Simulation summary

hybrid DFT (HSE06) predicts that Zr6IrCu5 [Cmmm] (remark: doubtful: it includes the strain energy of another functional's geometry) has an E<sub>f</sub> of -0.3 eV per atom.
PET-OMat-S (machine-learned potential) predicts that orthorhombic Ru<sub>2</sub>GdB<sub>2</sub> (001) [Fddd] (7.3 Å slab) has a specific surface energy of 2.6 J/m².
rev-vdW-DF2 gives TaAs [I41md] a theoretical ε(lowest unoccupied) − ε(highest occupied) of 0.000 eV.
DFT (r2SCAN) predicts that rhombohedral NiCo<sub>3</sub> [R-3m] has an atomic volume of 11 Å^3/atom.
DFT-PBEsol predicts that tetragonal NiVLaP<sub>2</sub> (100) [I-4m2] (3.8 Å slab) has a vacuum work function of 3.8 eV.
BLYP predicts that Ta2NiSi2 [C2/m] has a theoretical band gap of 0.0 eV.
DFT-PBEsol predicts that BaCdOPo [P63mc] (remark: doubtful) has an orientationally averaged electronic relative permittivity ε<sub>r</sub>,∞ of 8.585 and a mean long-wavelength refractive index of 2.930.
DFT (r2SCAN) predicts that Ti2GaC [R3m] has a near-Fermi-level density of states (DOS, window half-width ≈ 0.4 eV) of 0.372 states/eV per atom.
DFT-PBEsol predicts that monoclinic PbHg<sub>2</sub>Mg<sub>2</sub>Ge<sub>3</sub>As<sub>8</sub> [C2] has an energy of mixing ΔE<sub>mix</sub> (reference states: MgHgPb<sub>2</sub>As<sub>4</sub> and MgHgGe<sub>2</sub>As<sub>4</sub>, both in space group I-4) of 8.416 meV atom⁻¹.
DFT (LDA) predicts that tetragonal In<sub>2</sub>Co [I4/mcm] has a near-Fermi-level density of states (DOS, window half-width ≈ 0.4 eV) of 0.720 states/eV per atom.
HSE06+D3(BJ) predicts that triclinic BeSe<sub>8</sub> [P1] (middle impurity pair) (remark: doubtful: it includes the strain energy of another functional's geometry) has a pair interaction energy (negative = attractive) of -1.318 eV.
DFT (LDA) predicts that CsKIn2Pb2 [P4mm] (remark: doubtful) has a near-Fermi-level density of states (DOS, window half-width ≈ 0.4 eV) of 0.233 states/eV per atom.